DFT results

Cr2Mg2O7, thin (110)-oriented layer, about 15 Å thick (on the ordered crystal's own axes), with Se for the outermost O
functional: HISS
net magnetization: 0.30 μB per atom